DFT results

## Hf2Ru5N7 (space group C2/m)
PBE results
remark: doubtful
formation energy per atom: -0.01 eV atom⁻¹

## V2PtNiSi4 (space group Pm)
PET-OMat-S (machine-learned potential) results
modulus of rigidity (Hill average): 77.36 GPa
E_VRH: 199.4 GPa